{"formula": "amorphous oxide of In and Zn in the atomic ratio 2:1", "case": "In atom (bonded to 6 O at 2.09 to 2.51 Å), sample 1, generated by quenching, no defect introduced", "xc": "r2SCAN with semicore states", "remark": "such values missed their lab check, which had only other elements; a learned potential made the glass", "¹¹⁵In NMR quadrupolar coupling parameter C_Q [MHz]": 267}
{"formula": "InGaZnO4 quenched into the amorphous state at 3 K ps⁻¹", "case": "In atom (bonded to 6 O; 2.53 Å from the defect) at interstitial H (charge +1; as a hydroxyl; nearest metals In at 2.5 Å, In at 2.7 Å, In at 2.7 Å, Zn at 2.7 Å and Ga at 2.7 Å)", "xc": "LAK on r2SCAN geometries", "remark": "such values missed their lab check, which had only other elements; a learned potential made the glass", "¹¹⁵In NMR quadrupolar coupling parameter C_Q [MHz]": 204}
{"formula": "amorphous form of In2O3", "case": "In atom (bonded to 6 O; 2.55 Å from the defect) at interstitial H (charge -1; as a hydroxyl; nearest metals In at 2.3 Å, In at 2.6 Å, In at 2.7 Å, In at 2.8 Å and In at 3.0 Å)", "xc": "r²SCAN", "remark": "such values missed their lab check, which had only other elements; a learned potential made the glass; it may ionize in a larger cell; metals trap two of the electrons, and in HSE06 such forms are almost never as stable as charge +1; includes a lasting rearrangement of the glass", "¹¹⁵In NMR quadrupolar coupling parameter C_Q [MHz]": 71, "ηQ": 0.66}
{"formula": "amorphous oxide of In and Ga in the atomic ratio 3:1", "case": "In atom (bonded to 5 O at 2.05 to 2.19 Å), sample 3, generated by quenching, no defect introduced", "xc": "r2SCAN with semicore states", "remark": "such values missed their lab check, which had only other elements; a learned potential made the glass", "¹¹⁵In NMR quadrupolar coupling parameter C_Q [MHz]": 297}
{"formula": "amorphous In-Ga-Zn-O (In:Ga:Zn = 2:1:1)", "case": "In atom (with a share of the trapped electrons; neighbours O at 2.11, 2.11, 2.35 and 2.43 Å; nearest metal Ga at 2.74 Å; 2.82 Å from the defect) at interstitial H (charge -1; as a hydroxyl; nearest metals In at 2.5 Å, In at 2.7 Å, Zn at 2.7 Å, In at 2.8 Å and Ga at 3.0 Å)", "xc": "r²SCAN", "remark": "such values missed their lab check, which had only other elements; a learned potential made the glass; metals trap two of the electrons, and in HSE06 such forms are almost never as stable as charge +1; includes a lasting rearrangement of the glass", "¹¹⁵In NMR quadrupolar coupling parameter C_Q [MHz]": -366, "ηQ": 0.58}
{"formula": "amorphous In-Ga-Zn-O (In:Ga:Zn = 5:1:6)", "case": "In atom (bonded to 6 O; 2.56 Å from the defect) at interstitial H (charge -1; as a hydroxyl; nearest metals In at 2.5 Å, In at 2.6 Å, Zn at 2.6 Å, Zn at 2.7 Å and In at 2.9 Å)", "xc": "r²SCAN", "remark": "such values missed their lab check, which had only other elements; a learned potential made the glass; it may ionize in a larger cell; metals trap two of the electrons, and in HSE06 such forms are almost never as stable as charge +1; includes a lasting rearrangement of the glass", "¹¹⁵In NMR quadrupolar coupling parameter C_Q [MHz]": 272, "ηQ": 0.84}
{"formula": "amorphous In-Ga-Zn-O (In:Ga:Zn = 2:2:1)", "case": "In atom (bonded to 5 O at 2.11 to 2.25 Å), sample 6, generated by quenching, no defect introduced", "xc": "r2SCAN with semicore states", "remark": "such values missed their lab check, which had only other elements; a learned potential made the glass", "¹¹⁵In NMR quadrupolar coupling parameter C_Q [MHz]": -184}
{"formula": "amorphous In-Ga-Zn oxide (In:Ga:Zn = 1:1:4)", "case": "In atom (bonded to 5 O and 1 H; to 5 O without the defect; 1.91 Å from the defect) at interstitial H (charge -1; as H on metal; nearest metals Zn at 1.7 Å, In at 1.9 Å, Zn at 2.5 Å, In at 2.9 Å and Zn at 3.2 Å)", "xc": "HSE06 on r2SCAN geometries", "remark": "such values missed their lab check, which had only other elements; a learned potential made the glass; usually not the lowest form at this charge", "¹¹⁵In NMR quadrupolar coupling parameter C_Q [MHz]": 162}